{"compound": "AlSiSe", "space_group": "R-3m, no. 166", "system": "at 300 K", "method": "r2SCAN+rVV10", "lattice thermal conductivity [W m-1 K-1]": 27, "isotopically pure lattice thermal conductivity [W m-1 K-1]": 30, "lattice thermal conductivity of a polycrystal with 100 nm grains [W m-1 K-1]": 12, "phonon thermal diffusivity Dph [mm²/s]": 18, "volumetric specific heat at constant volume [MJ/(m³ K)]": 1.52, "heat-capacity-weighted anharmonic linewidth (% of frequency)": 0.45}
{"compound": "Ag3PdF7", "space_group": "Cm, no. 8", "method": "r²SCAN", "square of the largest thickness-shear coupling factor k [%]": 17.8, "maximum effective transverse piezoelectric coefficient e31,f [C/m2]": 0.96, "(e31,f²/ε)_max [GPa]": 9.4}
{"compound": "ZnGa2O4", "space_group": "Imma, no. 74", "system": "free carriers (electrons)", "method": "HSE06 with spin–orbit coupling", "Seebeck coefficient (1e+18 cm⁻³ doping, 600 K) [μV/K]": -413, "Seebeck coefficient (1e+19 cm⁻³ doping, 600 K) [μV/K]": -222, "Seebeck coefficient (1e+20 cm⁻³ doping, 600 K) [μV/K]": -74}
{"compound": "Ag2Zn2F7", "space_group": "Fd-3m", "method": "r²SCAN", "formation energy per atom [eV atom⁻¹]": -1.98}
{"compound": "PoO2", "space_group": "Fm-3m, no. 225", "method": "r²SCAN", "optical dielectric constant": 7.45, "index of refraction (n)": 2.73, "birefringence δ": 0.000, "sub-bandgap reflectance": 0.215, "high-frequency polarizability α∞ [Å³ per formula unit]": 6.61, "frequency of the highest polar LO mode [1/cm]": 519}
{"compound": "C54 TiSi2", "system": "XPS Si 2p signal, reference: silicon, in space group 227", "method": "r²SCAN", "core-level binding energy referenced to the Fermi level [eV]": 98.79, "ΔBE [eV]": 0.00, "core-level shift in the initial-state approximation [eV]": 0.36, "core-level shift due to final-state effects [eV]": -0.36}
{"compound": "Li3As", "space_group": "P63/mmc, no. 194", "experiment": "refractive index 2.28 (at 589 nm, only one index listed)", "method": "HSE06", "optical dielectric constant": 6.62, "index of refraction (n)": 2.57, "birefringence δ": 0.004, "sub-bandgap reflectance": 0.194, "high-frequency polarizability α∞ [Å³ per formula unit]": 9.93}
{"compound": "CuAlGeTe4", "space_group": "I-4, no. 82", "method": "r2SCAN+rVV10 and r2SCAN", "conduction-band Fröhlich electron–phonon coupling constant": 0.172, "Eb (electron polaron) [meV]": 4.2, "electron polaron effective mass [m0]": 0.40, "hole polaron coupling constant (Froehlich alpha)": 0.174, "hole polaron binding energy [meV]": 4.3, "m_pol (holes) [m0]": 0.36}
{"compound": "rock-salt TbN", "system": "free carriers (electrons)", "method": "r2SCAN with spin–orbit coupling", "remark": "The undoped crystal's own electrons and holes change the coefficient by 10 μV/K or more up to 10¹⁹ per cm³ at 600 K and up to 10¹⁹ at 900 K, and the second set's often at heavier doping and lower temperature too. Those values hang on the gap, and on giving electrons and holes the same relaxation time. r2SCAN usually makes a gap too narrow. In the DFT code and without spin-orbit coupling, HSE06 gives these bands a gap of 0.79 eV", "Seebeck coefficient (1e+18 cm⁻³ doping, 900 K) [μV/K]": -128, "Seebeck coefficient (1e+19 cm⁻³ doping, 900 K) [μV/K]": -193, "Seebeck coefficient (1e+20 cm⁻³ doping, 900 K) [μV/K]": -175}
{"compound": "Zr2Ga3", "space_group": "Fdd2, no. 43", "method": "r²SCAN", "ρ(300 K) [micro-ohm cm]": 40.0}
{"compound": "CdZnS2", "space_group": "I-42d, no. 122", "method": "r²SCAN", "remark": "signs depend on the cell's orientation", "SHG coefficient d14 [pm/V]": 13.1}
{"compound": "half-Heusler TaCoSn", "method": "r²SCAN", "remark": "signs depend on the cell's orientation", "piezoelectric tensor component e14 [C/m2]": -1.22}
{"compound": "Na2Zn2Si2O7", "space_group": "Ama2", "system": "at 600 K", "method": "r²SCAN", "frequency at 50% cumulative lattice thermal conductivity for 100 nm grains [1/cm]": 62, "frequency at 90% cumulative lattice thermal conductivity for 100 nm grains [1/cm]": 166}
{"compound": "In6WO12", "space_group": "R-3, no. 148", "system": "XPS O 1s signal", "method": "HSE06", "electron binding energy with the valence band edge Ev taken as zero [eV]": 526.31}
{"compound": "SrCoO3", "space_group": "R-3m", "method": "r2SCAN+U", "pressure coefficient of the highest-frequency mode [cm-1/GPa]": 7.5, "Grüneisen parameter of the highest-frequency mode": 2.11, "lowest mode Grüneisen parameter γi, excluding modes below 50 cm-1": 1.33, "bulk modulus (K) [GPa]": 153}
{"compound": "Mg2CdSeS2", "space_group": "Cmc21, no. 36", "method": "r²SCAN", "conduction band edge slope dE_c/dT at 300 K with fixed lattice parameters [meV/K]": -0.34, "zero-point renormalization of the conduction band minimum at fixed lattice parameters [meV]": -60, "conduction band edge shift at 300 K (fixed lattice) [meV]": -133}
{"compound": "Sm2ThS5", "space_group": "Pnma", "method": "r²SCAN", "static dielectric constant κ": 20.3}
{"compound": "ScSbTe3", "space_group": "Pnma, no. 62", "system": "at 600 K", "method": "r2SCAN+rVV10", "lattice thermal conductivity κl in the b direction [W m-1 K-1]": 1.0}
{"compound": "Cd3BeTe4", "space_group": "I-42m, no. 121", "method": "r2SCAN and r2SCAN+rVV10", "no": 2.738, "refractive index nc (E ∥ c)": 2.708}
{"compound": "Li14P2O3N6", "space_group": "P-3, no. 147", "system": "at 600 K", "method": "r²SCAN", "frequency at 50% cumulative lattice thermal conductivity for 100 nm grains [1/cm]": 117, "frequency at 90% cumulative lattice thermal conductivity for 100 nm grains [1/cm]": 310}
{"compound": "Ba2SiTe4", "space_group": "P21/m, no. 11", "method": "r2SCAN with spin–orbit coupling", "conductivity-to-relaxation-time ratio (undoped, most conductive direction, 600 K) [×10¹⁸ per Ω m s]": 4.2e-05, "conductivity-to-relaxation-time ratio (undoped, most conductive direction, 900 K) [×10¹⁸ per Ω m s]": 0.0049, "second-largest principal value of intrinsic σ/τ at 600 K [×10¹⁸ per Ω m s]": 1.3e-05, "second-largest principal value of intrinsic σ/τ at 900 K [×10¹⁸ per Ω m s]": 0.0014, "σ/τ (no doping, third principal direction, T = 600 K) [×10¹⁸ per Ω m s]": 5.5e-06, "σ/τ (no doping, third principal direction, T = 900 K) [×10¹⁸ per Ω m s]": 0.00059}
{"compound": "BaY2ZnO5", "space_group": "Pnma, no. 62", "method": "HSE06", "optical dielectric constant": 3.97, "index of refraction (n)": 1.99, "birefringence δ": 0.018, "sub-bandgap reflectance": 0.110, "high-frequency polarizability α∞ [Å³ per formula unit]": 14.8}
{"compound": "Ag2Pd(SO4)2", "space_group": "P-1, no. 2", "method": "r²SCAN", "optical dielectric constant": 3.62, "lattice contribution to the static dielectric constant": 3.06, "index of refraction (n)": 1.90, "birefringence δ": 0.370, "sub-bandgap reflectance": 0.097, "high-frequency polarizability α∞ [Å³ per formula unit]": 20.6}
{"compound": "Nb7B4C4", "space_group": "Immm, no. 71", "method": "r²SCAN", "maximum phonon energy [meV]": 92}
{"compound": "Zn(IO3)(OH)", "space_group": "Cc, no. 9", "method": "r2SCAN and r2SCAN+rVV10", "remark": "signs depend on the cell's orientation", "42 component of the linear electro-optic tensor r [pm/V]": 4.33, "31 component of the linear electro-optic tensor r [pm/V]": -3.35, "23 component of the linear electro-optic tensor r [pm/V]": 3.16, "13 component of the linear electro-optic tensor r [pm/V]": 2.95, "33 component of the linear electro-optic tensor r [pm/V]": 2.67, "21 component of the linear electro-optic tensor r [pm/V]": -1.93}
{"compound": "BaSm2PdO5", "space_group": "P4/mbm, no. 127", "system": "at 300 K", "method": "r²SCAN", "median MFP of heat-carrying phonons [nm]": 12, "v_median of heat-carrying phonons [km s⁻¹]": 2.5, "median τph (heat carriers) [ps]": 5.2}
{"compound": "CaZrN2", "space_group": "R-3m, no. 166", "system": "at 300 K", "method": "r²SCAN", "cubic-to-harmonic force ratio in percent at classical thermal displacements": 12, "4ph percentage of the scattering rate of heat-carrying modes": 8, "off-diagonal contribution to lattice thermal conductivity in percent": 2}
{"compound": "Ag3ZrF7", "space_group": "Cm, no. 8", "method": "r²SCAN", "atomic volume [A^3/atom]": 14.5}
{"compound": "SrLaMnN4", "space_group": "P21/m", "method": "r²SCAN", "remark": "without LO-TO splitting", "highest phonon wavenumber at q = 0 (without LO–TO splitting) [1/cm]": 910}
{"compound": "Sr2Mn(BO3)2", "space_group": "C2/m", "method": "r2SCAN+U", "root mean square displacement (RMSD) of Sr along the crystallographic a axis at 298 K [Å]": 0.073, "root-mean-square displacement of strontium atoms along b at 298 K [Å]": 0.085, "Sr c-axis RMS displacement at 298 K [Å]": 0.090, "root mean square displacement (RMSD) of Mn along the crystallographic a axis at 298 K [Å]": 0.085, "root-mean-square displacement of manganese atoms along b at 298 K [Å]": 0.074, "Mn c-axis RMS displacement at 298 K [Å]": 0.078}
{"compound": "NiBr2", "space_group": "R-3m", "system": "at 600 K", "method": "r2SCAN+U+rVV10", "frequency at 50% cumulative lattice thermal conductivity [1/cm]": 69, "frequency at 90% cumulative lattice thermal conductivity [1/cm]": 113}
{"compound": "AgIn5Se8", "space_group": "P-42m, no. 111", "system": "at 300 K", "method": "r2SCAN+rVV10", "phononic part of the thermal conductivity for heat flow along the crystallographic a axis [W m-1 K-1]": 2.4, "lattice thermal conductivity κl in the b direction [W m-1 K-1]": 2.4, "lattice thermal conductivity along [001] [W m-1 K-1]": 0.91}